DFT results

Formula & Symmetry & Case & Method & Remark & Result & observed \\
\hline
AgPbSeI & R3m & - & PET-MAD-S 1.6 (machine-learned potential) & - & lowest optical phonon at the zone centre (negative if imaginary) 50.05 cm⁻¹ & - \\
tetragonal Cu$_2$HgSnS$_4$ & I$\bar{4}$2m & -1.5% biaxial strain parallel to (001) & MACE-MPA-0 (machine-learned potential) & without LO-TO splitting & highest zone-center phonon frequency 319 cm-1 & - \\
tetragonal YRu$_2$GeP & I4mm & - & HSE & - & density of states within about 0.4 eV of the Fermi level 0.267 states/eV per atom & - \\
rhombohedral BaLa$_2$Pt & R3m & - & MACE-MPA-0 (machine-learned potential) & - & formation energy -0.58 eV/atom & - \\
tetragonal AgCu$_7$ & P4/mmm & - & DFT-LDA & - & density of states within about 0.2 eV of the Fermi level 0.296 states/eV per atom & - \\
cubic NbMnRuIr & F$\bar{4}$3m & - & HSE & - & formation energy -0.59 eV/atom & - \\
cubic CoPt$_3$ & Pm$\bar{3}$m & -1.5% biaxial strain parallel to (001) & r2SCAN+rVV10 & - & density of states within about 0.2 eV of the Fermi level 0.799 states/eV per atom; mean Fermi velocity 4.202 10⁵ m/s; spin polarisation near the Fermi level -11.82 %; largest spin moment on one atom 2.256 μB & unstrained CoPt3 (Cu3Au type, Pm-3m): ordered moment = 1.64 μB (for Co, atomically ordered) \\
AuBiS2 & R-3m & -1.5% biaxial strain in the (0001) plane & GGA-PBEsol & - & energy relative to the unstrained cell 1.774 meV/atom; mean in-plane stress, positive in tension -0.681 GPa & - \\
Mg2ZnCo2O5 & Imm2 & - & MACE-MPA-0 (machine-learned potential) & without LO-TO splitting & highest zone-center phonon frequency 520 cm-1 & - \\
rhombohedral HfSi$_5$C$_6$ & R3 & - & PET-OMAD-S (machine-learned potential) & - & lowest optical phonon at the zone centre (negative if imaginary) 132.1 cm⁻¹ & - \\
cubic NbRuAs & F$\bar{4}$3m & - & GGA-PBEsol & without LO-TO splitting & highest zone-center phonon frequency 249 cm-1 & - \\
HfCuSi2 & P4/nmm & -2.4% biaxial strain in the (001) plane & r²SCAN & - & strain normal to the (001) plane 2.507 % & - \\
orthorhombic W$_2$CuRh & Pmm2 & - & GGA-PBEsol & - & phonon-limited resistivity at 300 K 22.1 μΩ cm & - \\
PtAgCuAl3 & Pmm2 & - & r²SCAN & - & electron-phonon coupling constant λ 0.462; electrons' mean free path at 300 K 10.17 nm & - \\
tetragonal PdNi$_2$Al & P4/mmm & at 5 gigapascals & HSE12 & doubtful: the cell isn't fully relaxed & density of states within about 0.2 eV of the Fermi level 0.218 states/eV per atom; spin polarisation near the Fermi level -25.98 %; largest spin moment on one atom 0.553 μB & - \\
rhombohedral B$_7$P$_2$Bi$_3$Sb$_2$ & R3m & at 5 gigapascals & r²SCAN & - & calculated smallest direct gap 0.327 eV & - \\
rhombohedral Be$_4$ZnSe$_5$ & R3m & - & SCAN & doubtful: it includes the strain energy of another functional's geometry & formation energy -0.88 eV/atom & - \\
monoclinic Ti$_2$NbV$_2$Fe & C2/m & -4.5% biaxial strain parallel to (100) & r²SCAN & without LO-TO splitting & highest zone-center phonon frequency 409 cm-1 & - \\
tetragonal PtNiCu$_2$ & I4/mmm & - & r2SCAN+rVV10 & doubtful & mean Fermi velocity 3.246 10⁵ m/s & - \\
MgCdHg2Se4 & I-42m & - & PET-OMAD-S (machine-learned potential) & without LO-TO splitting & highest zone-center phonon frequency 270 cm-1 & - \\
cubic BaCoIn$_3$ & Pm$\bar{3}$m & lattice parameters set to BaRuIn$_3$ values & AM05 & - & density of states within about 0.2 eV of the Fermi level 0.665 states/eV per atom; largest spin moment on one atom 0.000 μB & - \\
hexagonal Y$_2$LaSi$_6$ & P6/mmm & - & PET-OMat-S (machine-learned potential) & - & shear modulus (Hill average) 24.06 GPa; Young's modulus (Hill average) 65.34 GPa; elastic constant C11 106.0 GPa; elastic constant C12 88.14 GPa; elastic constant C13 49.49 GPa; elastic constant C33 108.7 GPa & - \\
orthorhombic Cd$_2$HgS$_3$ & Imm2 & - & GGA-PBEsol & - & lowest optical phonon at the zone centre (negative if imaginary) 32.35 cm⁻¹; mean lattice thermal conductivity at 300 K 2.359 W/(m K); mean lattice thermal conductivity at 300 K with a single isotope of each element 2.390 W/(m K) & - \\
monoclinic K$_2$ThGeSeS$_3$ & Pm & - & HSE & - & calculated smallest direct gap 2.649 eV & - \\